Simulation summary

interstitially incorporated Ta in amorphous TiN (geometry-optimized from the largest cavities, site average) was studied in RPBE on r2SCAN geometries (remark: the same calculation in r2SCAN missed its lab check; a learned potential made the glass; a lower path may be missing; single hops understate the barrier to diffusion), where its single-hop diffusion barrier, easiest hop equals 1.89 eV and its transition-state solution energy for the easiest hop, relative to bulk tantalum equals 1.94 eV.
an extra Au atom in amorphous Ta4N5 (relaxed from the largest voids, mean over sites) was studied in RPBE on r2SCAN geometries (remark: the same calculation in r2SCAN missed its lab check; a learned potential made the glass; the glass settled further at some sites; single hops understate the barrier to diffusion), where its single-hop diffusion barrier, easiest hop equals 2.16 eV and its transition-state solution energy for the easiest hop, relative to bulk gold equals 3.29 eV.
Within RPBE on r2SCAN geometries, an extra V atom in amorphous W2N (relaxed from the largest voids, mean over sites) (remark: the same calculation in r2SCAN missed its lab check; a learned potential made the glass; the glass settled further at some sites; single hops understate the barrier to diffusion) is found to have a single-hop diffusion barrier, easiest hop of 1.08 eV and a transition-state solution energy for the easiest hop, relative to bulk vanadium of 0.41 eV.
Within PBEsol on r2SCAN geometries, interstitially incorporated Nb in amorphous TiN (geometry-optimized from the largest cavities, site average) (remark: the same calculation in r2SCAN missed its lab check; a learned potential made the glass; other atoms move most in some hops; some hops don't start from their lowest state; the glass settled further at some sites; single hops understate the barrier to diffusion) is found to have a single-hop diffusion barrier, easiest hop of 1.85 eV and a transition-state solution energy for the easiest hop, relative to bulk niobium of 1.28 eV.
an extra Ga atom in amorphous Ta2N (relaxed from the largest voids, mean over sites) was studied in RPBE on r2SCAN geometries (remark: the same calculation in r2SCAN missed its lab check; a learned potential made the glass; other atoms move most in some hops; single hops understate the barrier to diffusion), where its single-hop diffusion barrier, easiest hop equals 2.25 eV and its transition-state solution energy for the easiest hop, relative to bulk gallium equals 2.16 eV.
an extra Bi atom in amorphous Ta36Si14N50 (relaxed from the largest voids, mean over sites) was studied in PBEsol on r2SCAN geometries (remark: the same calculation in r2SCAN missed its lab check; a learned potential made the glass; some hops end in hardly any well; the glass settled further at some sites; other atoms move most in some hops; single hops understate the barrier to diffusion), where its single-hop diffusion barrier, easiest hop equals 2.11 eV and its transition-state solution energy for the easiest hop, relative to bulk bismuth equals 3.80 eV.
an extra Rh atom in amorphous TaB2 (relaxed from the largest voids, mean over sites) was studied in PBEsol on r2SCAN geometries (remark: the same calculation in r2SCAN missed its lab check; a learned potential made the glass; other atoms move most in some hops; single hops understate the barrier to diffusion), where its single-hop diffusion barrier, easiest hop equals 1.92 eV and its transition-state solution energy for the easiest hop, relative to bulk rhodium equals 1.56 eV.
interstitially incorporated Rh in amorphous Ru₄₆W₂₈N₂₆ (geometry-optimized from the largest cavities, site average) was studied in r2SCAN meta-GGA (remark: this method missed its lab check; a learned potential made the glass; the glass settled further at some sites; single hops understate the barrier to diffusion), where its single-hop diffusion barrier, easiest hop equals 1.23 eV and its transition-state solution energy for the easiest hop, relative to bulk rhodium equals 1.74 eV.
interstitially incorporated Al in amorphous Ta₇₅Si₂₅ (geometry-optimized from the largest cavities, site average) was studied in r2SCAN meta-GGA (remark: this method missed its lab check; a learned potential made the glass; single hops understate the barrier to diffusion), where its single-hop diffusion barrier, easiest hop equals 0.84 eV and its transition-state solution energy for the easiest hop, relative to bulk aluminum equals 1.81 eV.
Within r2SCAN meta-GGA, interstitially incorporated Ru in amorphous TiB₂ (geometry-optimized from the largest cavities, site average) (remark: this method missed its lab check; a learned potential made the glass; the glass settled further at some sites; a lower path may be missing; single hops understate the barrier to diffusion) is found to have a single-hop diffusion barrier, easiest hop of 2.27 eV and a transition-state solution energy for the easiest hop, relative to bulk ruthenium of 1.21 eV.
an extra Be atom in amorphous TaN (relaxed from the largest voids, mean over sites) was studied in r2SCAN meta-GGA (remark: this method missed its lab check; a learned potential made the glass; single hops understate the barrier to diffusion), where its single-hop diffusion barrier, easiest hop equals 1.26 eV and its transition-state solution energy for the easiest hop, relative to bulk beryllium equals 0.88 eV.
an extra Ag atom in amorphous Ti47N33O20 (relaxed from the largest voids, mean over sites) was studied in RPBE on r2SCAN geometries (remark: the same calculation in r2SCAN missed its lab check; a learned potential made the glass; other atoms move most in some hops; some hops don't start from their lowest state; single hops understate the barrier to diffusion), where its single-hop diffusion barrier, easiest hop equals 1.13 eV and its transition-state solution energy for the easiest hop, relative to bulk silver equals 3.78 eV.